HfTiPd2Cu2Al2 (space group P-4m2) | PET-MAD-S 1.6 (machine-learned potential) | Hill-averaged shear modulus GH: 50.23 GPa | polycrystalline Young's modulus (Hill): 135.2 GPa | c11: 227.8 GPa | c12: 81.89 GPa | c13: 127.0 GPa | c33: 186.8 GPa
BaMg₃SnN₄ (space group Cm) | PET-OMat-S (machine-learned potential) | Hill-averaged shear modulus GH: 60.06 GPa | polycrystalline Young's modulus (Hill): 149.1 GPa | Poisson's ratio from the Hill-averaged bulk and shear moduli: 0.241 | longitudinal wave velocity of the polycrystalline aggregate: 6.125 km s⁻¹ | polycrystalline transverse sound velocity: 3.576 km s⁻¹ | θD^el: 477.5 K
GeSi₂ (space group I4̄m2) | DFT-r2SCAN | Hill-averaged shear modulus GH: 66.12 GPa | polycrystalline Young's modulus (Hill): 159.0 GPa | c11: 185.2 GPa | c12: 26.88 GPa | c13: 55.77 GPa
InSb3Se3Te3 (space group Pm) | rVV10 | Hill-averaged shear modulus GH: 15.72 GPa | polycrystalline Young's modulus (Hill): 40.96 GPa | Poisson's ratio from the Hill-averaged bulk and shear moduli: 0.303
TiNi₂Ge (space group P6₃/mmc) | MACE-MPA-0 (machine-learned potential) | Hill-averaged shear modulus GH: 78.10 GPa | polycrystalline Young's modulus (Hill): 203.5 GPa | c11: 298.6 GPa | c12: 131.9 GPa | c13: 93.24 GPa | c33: 314.1 GPa
BaB2HfO6 (space group R-3) | DFT-PBEsol | Hill-averaged shear modulus GH: 40.41 GPa | polycrystalline Young's modulus (Hill): 106.6 GPa | c11: 245.0 GPa | c12: 76.32 GPa | c13: 69.61 GPa
fluorite-type SrF₂, relaxed from the fluorite structure | DFT-PBEsol | Hill-averaged shear modulus GH: 34.45 GPa | polycrystalline Young's modulus (Hill): 89.39 GPa | c11: 125.5 GPa | c12: 47.65 GPa | c44: 31.74 GPa | Poisson's ratio from the Hill-averaged bulk and shear moduli: 0.298 [observed: shear modulus = 35 GPa, Young's modulus = 85 GPa (single crystal), C11 = 123.5 GPa (fluorite, single crystal, 300 K, ultrasonic), C12 = 43.1 GPa (CaF2 type, single crystal, 298 K), C44 = 31.28 GPa (fluorite, single crystal, 300 K, ultrasonic), Poisson's ratio = 0.29 (cubic, 293 K, polycrystal average from single-crystal data)]
gamma-TiAl (space group P4/mmm) | PET-OMAD-S (machine-learned potential) | Hill-averaged shear modulus GH: 62.61 GPa | polycrystalline Young's modulus (Hill): 157.2 GPa | c11: 171.3 GPa | c12: 59.10 GPa | c13: 83.79 GPa | c33: 167.8 GPa [observed: TiAl (γ, P4/mmm): shear modulus = 75.7 GPa (298 K), Young's modulus = 175 GPa]
MgTaPt₆ (space group Cmmm) | EAM (force field) | Hill-averaged shear modulus GH: 30.65 GPa | polycrystalline Young's modulus (Hill): 87.27 GPa | maximum phonon frequency at Γ (simulation cell): 360.4 1/cm | energy of mixing ΔE_mix (reference states: TaPt₃ and MgPt₃, both in space group I4/mmm): -54.53 meV per atom | Poisson's ratio from the Hill-averaged bulk and shear moduli: 0.424 | longitudinal wave velocity of the polycrystalline aggregate: 3.582 km s⁻¹
Rb2LiAgThO4 (space group Cm) | DFT-PBEsol | Hill-averaged shear modulus GH: 21.56 GPa | polycrystalline Young's modulus (Hill): 56.64 GPa | maximum phonon frequency at Γ (simulation cell): 607.2 1/cm | Poisson's ratio from the Hill-averaged bulk and shear moduli: 0.314 | longitudinal wave velocity of the polycrystalline aggregate: 3.581 km s⁻¹ | polycrystalline transverse sound velocity: 1.866 km s⁻¹
Ta₂CO (space group P4/mmm) | MACE-MPA-0 (machine-learned potential) | Hill-averaged shear modulus GH: 128.9 GPa | polycrystalline Young's modulus (Hill): 349.9 GPa | c11: 550.6 GPa | c12: 363.3 GPa | c13: 273.3 GPa | c33: 762.3 GPa
Ca4ZnAl (space group P4/mmm) | PET-OMat-S (machine-learned potential) | Hill-averaged shear modulus GH: 17.98 GPa | polycrystalline Young's modulus (Hill): 43.37 GPa | c11: 48.08 GPa | c12: 11.09 GPa | c13: 17.09 GPa | c33: 35.60 GPa
Sn₂Si₅C (space group Cmm2) | DFT-PBEsol | Hill-averaged shear modulus GH: 44.41 GPa | polycrystalline Young's modulus (Hill): 113.9 GPa | Poisson's ratio from the Hill-averaged bulk and shear moduli: 0.282 | empirically estimated Vickers hardness: 6.705 GPa | longitudinal wave velocity of the polycrystalline aggregate: 6.042 km s⁻¹ | polycrystalline transverse sound velocity: 3.328 km s⁻¹
Al₄NAs₂P (space group R3m) | DFT (LDA) | Hill-averaged shear modulus GH: 36.44 GPa | polycrystalline Young's modulus (Hill): 96.25 GPa | c11: 130.5 GPa | c12: 75.86 GPa | c13: 50.16 GPa | c33: 195.3 GPa
ordered HgSe₀.₂₅Te₀.₇₅ (space group I4̄2m) | Stillinger-Weber (force field) | Hill-averaged shear modulus GH: 15.29 GPa | polycrystalline Young's modulus (Hill): 41.15 GPa | c11: 59.70 GPa | c12: 36.79 GPa | c13: 36.83 GPa | c33: 59.52 GPa
LiSrAs (space group P6̄m2) | PET-OMat-S (machine-learned potential) | Hill-averaged shear modulus GH: 24.70 GPa | polycrystalline Young's modulus (Hill): 60.39 GPa | c11: 83.09 GPa | c12: 21.09 GPa | c13: 10.10 GPa | c33: 78.69 GPa